Simulation summary

CrB-type YCo (space group Cmcm) by r2SCAN+rVV10 -> net magnetic moment 0.00 μB per atom [lab value: YCo (amorphous): saturation moment per atom 0.3 μB (film, 4.2 K)]
NaTaS2 (space group P-6m2) by r2SCAN -> formation energy -1.36 eV per atom
theta-CuAl2 (101) (space group I4/mcm) by r2SCAN -> work function 4.62 eV
LuSiO3 (space group P41212) by r2SCAN -> electron self-trapping energy 1.01 eV, depth of the self-trapped electron's level 2.41 eV, self-trapping energy of an electron on a metal or metalloid 1.01 eV
NaCaOF (space group P4/mmm) by HSE06 -> theoretical band gap 5.16 eV
Pd3AuN (space group Pm-3m) by r2SCAN -> net magnetic moment 0.00 μB per atom
Hf3Hg2B5 (space group P-3m1) by r2SCAN -> density 12.83 g/cm³, cohesive energy 5.89 eV/atom, states at Fermi level 0.191 per eV per atom
D0c Pt3Al by r2SCAN -> volume 14.8 Å³ per atom
Zn2GaPN4 (space group I-4), (102) surface by r2SCAN+rVV10 -> semilocal electron affinity 3.42 eV, semilocal ionisation energy 6.30 eV
Zn2SnSiN4 (space group Pmn21) by r2SCAN -> formation energy -0.51 eV per atom
La5Nd3O12 (11-20) (space group P3m1) by r2SCAN -> surface energy 1.31 J/m²
KMo35Sb14P28 (space group P-6) by r2SCAN+rVV10 -> net magnetic moment 0.00 μB per atom